compound	space group	method	remark	ΔH_mix relative to Ga₂Te₅ (C2/m) and Ga₂S₅ (C2/m) [meV atom⁻¹]
Ga2Te2S3	C2/m	DFT (LDA)	doubtful: the cell and its end members may not have kept one structure	-9.017